| Formula | Space group | Case | Theory | Result | lab value |
|---|---|---|---|---|---|
| Sn2Ge3Si7 | No. 8 | +1.5% strain applied along the [001] axis | PET-MAD-S 1.6 (machine-learned potential) | E(ε) − E(0) 2.369 meV per atom; uniaxial stress σ (positive in tension) 2.149 GPa | - |
| α-quartz GeO2 | No. 152 | (0001)-plane biaxial strain: +2.4% | PBE | calculated band-gap energy 3.0 eV | unstrained GeO2 (hexagonal, quartz type, P3121): band gap 6.6 eV |
| BaLa3P3S | P-6m2 | on the lattice of BaLa3As3S | PBE | calculated direct band gap 1.244 eV | - |
| CuSn4 | No. 68 | (001)-plane biaxial strain: -2% | CHGNet 0.3.0 (machine-learned potential) | E(ε) − E(0) 1.682 meV per atom; ⟨σ∥⟩ (tension positive) -0.624 GPa | - |